Simulation summary

Within r²SCAN, Ni5TeZn [P4/mmm] is found to have an imaginary part of the interband dielectric function at 3 eV of 9.4 and an imaginary part of the interband dielectric function at 5 eV of 7.1.
CoS4Ti2 [Fd-3m] was studied in r²SCAN, where its imaginary part of the interband dielectric function at 3 eV equals 6.5 and its imaginary part of the interband dielectric function at 5 eV equals 7.9.
Within r²SCAN, RhPd2Pt2 [R-3m] is found to have an imaginary part of the interband dielectric function at 0.5 eV of 155, an imaginary part of the interband dielectric function at 0.75 eV of 99, an imaginary part of the interband dielectric function at 1 eV of 61, an imaginary part of the interband dielectric function at 1.25 eV of 42, an imaginary part of the interband dielectric function at 1.5 eV of 34 and an imaginary part of the interband dielectric function at 2 eV of 21.
La3Pd13B2 [P6/mmm] was studied in r²SCAN, where its imaginary part of the interband dielectric function at 3 eV equals 12 and its imaginary part of the interband dielectric function at 5 eV equals 7.4.
Within r²SCAN, AsTiZr [I4/mmm] is found to have an imaginary part of the interband dielectric function at 3 eV of 12 and an imaginary part of the interband dielectric function at 5 eV of 9.4.
Within r²SCAN, AgAsPt5 [P4/mmm] is found to have an imaginary part of the interband dielectric function at 3 eV of 13 and an imaginary part of the interband dielectric function at 5 eV of 6.3.
Within r²SCAN, PRu2Ta [Cmcm] is found to have an imaginary part of the interband dielectric function at 0.5 eV of 44, an imaginary part of the interband dielectric function at 0.75 eV of 45, an imaginary part of the interband dielectric function at 1 eV of 43, an imaginary part of the interband dielectric function at 1.25 eV of 40, an imaginary part of the interband dielectric function at 1.5 eV of 38 and an imaginary part of the interband dielectric function at 2 eV of 31.
RuSc2Y [P4/mmm] was studied in r²SCAN, where its imaginary part of the interband dielectric function at 3 eV equals 9.9 and its imaginary part of the interband dielectric function at 5 eV equals 6.8.
Within r²SCAN, GePdTa [Pnma] is found to have an imaginary part of the interband dielectric function at 3 eV of 14 and an imaginary part of the interband dielectric function at 5 eV of 11.
Ir9ScTa2 [P4/mmm] was studied in r²SCAN, where its imaginary part of the interband dielectric function at 0.5 eV equals 39, its imaginary part of the interband dielectric function at 0.75 eV equals 28, its imaginary part of the interband dielectric function at 1 eV equals 28, its imaginary part of the interband dielectric function at 1.25 eV equals 39, its imaginary part of the interband dielectric function at 1.5 eV equals 25 and its imaginary part of the interband dielectric function at 2 eV equals 22.
AgPd6Zr [P4/mmm] was studied in r²SCAN, where its imaginary part of the interband dielectric function at 0.5 eV equals 44, its imaginary part of the interband dielectric function at 0.75 eV equals 30, its imaginary part of the interband dielectric function at 1 eV equals 20, its imaginary part of the interband dielectric function at 1.25 eV equals 16, its imaginary part of the interband dielectric function at 1.5 eV equals 16 and its imaginary part of the interband dielectric function at 2 eV equals 33.
GeHfLa [I4/mmm] was studied in r²SCAN, where its imaginary part of the interband dielectric function at 0.5 eV equals 27, its imaginary part of the interband dielectric function at 0.75 eV equals 19, its imaginary part of the interband dielectric function at 1 eV equals 16, its imaginary part of the interband dielectric function at 1.25 eV equals 19, its imaginary part of the interband dielectric function at 1.5 eV equals 20 and its imaginary part of the interband dielectric function at 2 eV equals 16.